With DFT-HSE06, we obtain for a neutral vacancy on the ruthenium sublattice (VRu) (next to 6 Ru and 8 Ti) in Ti5Ru8Al3 (P2/m, #10) (cell size N_atoms = 32) a near-Fermi-level density of states (DOS, window half-width ≈ 0.4 eV) of 0.340 states/eV per atom.

Calculations on neutral antisite lanthanum on the nickel sublattice (LaNi) (6-fold site) in LaZrNi8B2 (P6/mmm, #191) (cell size N_atoms = 36) with DFT-r2SCAN yield a near-Fermi-level density of states (DOS, window half-width ≈ 0.4 eV) of 0.540 states/eV per atom.

Calculations on a neutral vacancy on the silicon sublattice (VSi) (site 2 of 4) in Ti5Nb5Si6 (Cm, #8) (cell size N_atoms = 48) with DFT-PBEsol yield a near-Fermi-level density of states (DOS, window half-width ≈ 0.4 eV) of 0.760 states/eV per atom.

With DFT-HSE06, we obtain for neutral antisite magnesium on the zinc sublattice (MgZn) in ordered CaMg1.5Zn0.5 (P63/mmc, #194) (cell size N_atoms = 36) a near-Fermi-level density of states (DOS, window half-width ≈ 0.4 eV) of 0.482 states/eV per atom.

With r2SCAN+D3(BJ), we obtain for ordered Ni5SiSe1.5S0.5 (Amm2, #38) a near-Fermi-level density of states (DOS, window half-width ≈ 0.4 eV) of 0.541 states/eV per atom and a formation energy referenced to the I4/mmm phases of Ni5SiSe2 and Ni5SiS2 of -0.530 meV per atom.

Calculations on YRh2Pt (C2/m, #12) with DFT-r2SCAN yield a near-Fermi-level density of states (DOS, window half-width ≈ 0.4 eV) of 0.636 states/eV per atom.

With vdW-DF3-opt1, we obtain for Ca2CuAu (Cmmm, #65) a near-Fermi-level density of states (DOS, window half-width ≈ 0.4 eV) of 0.635 states/eV per atom.

Calculations on Ti2CrIr (Fm-3m, #225) with DFT-PBEsol yield a near-Fermi-level density of states (DOS, window half-width ≈ 0.4 eV) of 0.882 states/eV per atom, a spin polarisation in the vicinity of the Fermi level of -33.06 %, a maximum spin magnetic moment on a single atom of 0.743 μ_B, a magnetocrystalline anisotropy energy (positive for an easy axis) of 0.000 meV per atom, a uniaxial magnetocrystalline anisotropy constant K_u (positive for easy axis) of 0.000 MJ/m³ and an orbital magnetic moment of the most magnetic element of 0.039 μ_B.

Calculations on YHfSb (P4/nmm) with MS-B86bl yield a near-Fermi-level density of states (DOS, window half-width ≈ 0.4 eV) of 0.756 states/eV per atom.

Calculations on In substituting for Pd (next to 8 Pd and 4 Sc) in LaScPd6 (P4/mmm) (1 in 24) with DFT-HSE06 yield a near-Fermi-level density of states (DOS, window half-width ≈ 0.4 eV) of 0.169 states/eV per atom.

With mTASK, we obtain for a neutral vacancy on the iron sublattice (VFe) (next to 4 Fe and 4 Mn) in MnFe2Al (F-43m, #216) (cell size N_atoms = 32) a near-Fermi-level density of states (DOS, window half-width ≈ 0.4 eV) of 0.576 states/eV per atom, a spin polarisation in the vicinity of the Fermi level of -13.12 %, a total spin magnetic moment of the cell of 28.61 μ_B and a maximum spin magnetic moment on a single atom of 3.810 μ_B.

With SG4, we obtain for carbon at the boron position (C_{B}) (9-fold site) in V2MoB4 (Immm, #71) (site fraction 1/20) a near-Fermi-level density of states (DOS, window half-width ≈ 0.4 eV) of 0.428 states/eV per atom.